Simulation summary

At the DFT-HSE06 level, SnPb4SeTe4 (space group C2/m) (+1% uniaxial strain along [001]) shows a cell volume per atom of 33.1 A^3/atom.
At the DFT-PBEsol level, Li2Ta3 (space group I4/mmm) shows a cell volume per atom of 17.2 A^3/atom.
According to DFT-HSE06, C4Cr2HfSi (space group P3m1) has a cell volume per atom of 11.4 A^3/atom.
At the DFT-PBEsol level, GaAl4N2P3 (space group I-4m2) shows a cell volume per atom of 15.7 A^3/atom.
According to r2SCAN+rVV10+SOC, CdCl6Ge2 (space group C2/m) has a cell volume per atom of 25.1 A^3/atom.
According to DFT-HSE06, Co6Zn3Sn2Pb (space group Immm) (remark: doubtful: the cells may differ in a second way, such as a distortion that only some of them made, so their differences needn't come from the stated change) has a cell volume per atom of 15.6 A^3/atom.
At the HISS+SOC level, AuTa2 (space group P4/nmm) shows a cell volume per atom of 17.5 A^3/atom.
At the DFT (LDA) level, Na3ClBr2 (space group P-3m1) shows a cell volume per atom of 23.1 A^3/atom.
According to SOGGA, Al2GaP3 (space group I-4m2) has a cell volume per atom of 20.2 A^3/atom.
At the DFT-r2SCAN level, Ga3PSb2 (space group I-4m2) shows a cell volume per atom of 25.8 A^3/atom.
At the DFT-PBEsol level, Fe3GaAl2 (space group P4/mmm) shows a cell volume per atom of 11.5 A^3/atom.
At the HISS level, CoGeMg (space group P4/nmm) (+1.5% biaxial strain in the (001) plane) shows a cell volume per atom of 15.3 A^3/atom.